DFT results

With r2SCAN+rVV10, we obtain for MgWN₂ (space group P2₁/m) a modulus of rigidity of 149 GPa and an E-modulus of 372 GPa.
Calculations on Al₂Si₂Se₇ (space group C2) with r2SCAN yield a modulus of rigidity of 18 GPa and an E-modulus of 44 GPa.
With r2SCAN+rVV10, we obtain for PaCl₅ (space group C2/c) a modulus of rigidity of 8 GPa and an E-modulus of 20 GPa.
With r2SCAN+U, we obtain for Mg24Zn4V3MoO32 (space group P4/mmm) a modulus of rigidity of 117 GPa and an E-modulus of 287 GPa.
Calculations on Na3Li2Cu5O6F2 (space group P21/m) with r2SCAN yield a modulus of rigidity of 29 GPa and an E-modulus of 73 GPa.
Calculations on Li₂WO₄ (space group I-42d) with r2SCAN yield a modulus of rigidity of 24 GPa and an E-modulus of 61 GPa.
Calculations on Sr₃CaCu₉Zn₁₂N₃ (space group P4mm) with r2SCAN yield a modulus of rigidity of 32 GPa and an E-modulus of 85 GPa.
Calculations on Ir₂SnSb (space group P-6m2) with r2SCAN yield a modulus of rigidity of 70 GPa and an E-modulus of 184 GPa.